compound & case & method & remark & result \\
\hline
CO2 on the Ni/Si-terminated (111) surface of NiSi at an initial CO coverage of 8.6 nm⁻² & supercell area of 1.16 nm² & optB88-vdW//rev-vdW-DF2 & the same calculation in rev-vdW-DF2 missed its lab check on clean surfaces; the layer rearranges into a higher form than its reference, and a lower one may exist & adsorption energy (negative values indicate binding) -0.41 eV; adsorption energy difference from the bare surface (positive if weaker) 0.53 eV \\
NH3 adsorbed on Mo(321) precovered with 6.3 I per nm² & 1.11 nm² cell & r²SCAN+rVV10//rev-vdW-DF2 & the same calculation in rev-vdW-DF2 missed its lab check on clean surfaces & adsorption energy (negative values indicate binding) -1.15 eV; adsorption energy difference from the bare surface (positive if weaker) 0.14 eV \\
H2 adsorbed on Rh(211) precovered with 7.5 O per nm² & 1.07 nm² cell & r²SCAN+rVV10//rev-vdW-DF2 & the same calculation in rev-vdW-DF2 missed its lab check on clean surfaces; the slab's lower magnetic state isn't used & adsorption energy (negative values indicate binding) -0.51 eV \\
methyl alcohol adsorbed on an uncovered ruthenium (10-10) surface & 1.09 intact molecules per nm² & rev-vdW-DF2 & the same calculation in r2SCAN+rVV10 missed its lab check & E_ads (negative for stable adsorption) -0.90 eV \\
iPrOH adsorbed on fluorinated anatase TiO2(101), with 5.2 terminal F and 5.2 bridging F per nm² & 0.86 intact molecules per nm² & ωB97M-V//r²SCAN+rVV10 & not checked against measurements & E_ads (negative for stable adsorption) -0.67 eV \\
Cu(hfac)(cod) adsorbed on Al-terminated θ-CuAl2(001) precovered with 3.8 CH3 per nm² & 1.83 nm² cell, cod: 1,5-cyclooctadiene, hfac: hexafluoroacetylacetonate & r²SCAN+rVV10//rev-vdW-DF2 & the same calculation in rev-vdW-DF2 missed its lab check on clean surfaces; the surface itself rearranges; a bond is so stretched that an adsorbate may be little more than its pieces; an adsorbed state may be short-lived; it may split as it lands; the search may have missed a lower arrangement of the layer & adsorption energy (negative values indicate binding) -3.71 eV \\
hexafluoroacetylacetone (enol) adsorbed on α-cristobalite SiO2(101) with 4.9 F per nm² & 0.61 intact molecules per nm² & rev-vdW-DF2//r²SCAN+rVV10 & not checked against measurements & E_ads (negative for stable adsorption) -0.41 eV \\
SiH(NMe2)3 adsorbed on W(110), with half a layer of O in threefold hollows (2×1) & 0.88 intact molecules per nm² & vdW-DF2 & not checked against measurements; at best metastable, as a reacted form is lower in r2SCAN+rVV10 & E_ads (negative for stable adsorption) -0.25 eV \\
NH2 adsorbed on bare monoclinic WO3(001) & coverage 0.92 per nm², intact & RPBE-D3//r²SCAN+rVV10 & not checked against measurements & E_ads (negative for stable adsorption) -0.93 eV \\
Al(iPr-amd)(CH3)2 adsorbed on Al-terminated Ni2Al3(10-11) & iPr-amd: N,N'-diisopropylacetamidinate & RPBE//rev-vdW-DF2 & the same calculation in rev-vdW-DF2 missed its lab check; some starts fell apart, so it may be short-lived & adsorption energy (negative values indicate binding) 0.59 eV; ΔE_form (ref. Al(s), CH4(g), NH3(g), H2(g)) 9.20 eV \\
Ti(N(CH3)2)2Cl2 adsorbed on Si-terminated C54-TiSi2(111) precovered with 8.8 Si per nm² & 1.36 nm² cell & r²SCAN+rVV10//rev-vdW-DF2 & the same calculation in rev-vdW-DF2 missed its lab check on clean surfaces & adsorption energy (negative values indicate binding) -1.00 eV \\
EtSH adsorbed on bare α-Al2O3(1-102) & 0.82 intact molecules per nm² & RPBE-D3//r²SCAN+rVV10 & not checked against measurements; at best metastable, as a reacted form is lower in r2SCAN+rVV10 & E_ads (negative for stable adsorption) -1.18 eV \\